DFT results

We ran HSE06 hybrid DFT on SrAg3Al2 (P6/mmm, No. 191) (uniaxial [0001] strain of -3%) (remark: doubtful) and found that its strain energy per atom is 6.424 meV/atom.

When C18H8N4Te2 (C2/m, No. 12) ((001)-plane biaxial strain: +2%) is calculated with r2SCAN+D3(BJ), the V/N is 11.2 Å³ per atom.